Computed values

With r2SCAN+rVV10 shifted to the HSE06 gap, we obtain for K2LiLuSb2 (Ibam) a static refractive index n(0) of 2.54, an ε_inf of 6.46, a refractive index n (λ = 589 nm) of 3.01, a long-wavelength refractive-index anisotropy of 0.157, a double refraction for 589 nm light of 0.373 and a photon energy hν at the 1 per micron onset of direct absorption of 2.25 eV. Calculations on F4IrO2Rb2 (C2/m) with r2SCAN shifted to the HSE06 gap yield a static refractive index n(0) of 1.86, an ε_inf of 3.47, a refractive index n (λ = 589 nm) of 1.98, a long-wavelength refractive-index anisotropy of 0.634, a double refraction for 589 nm light of 0.968 and a photon energy hν at the 1 per micron onset of direct absorption of 1.87 eV.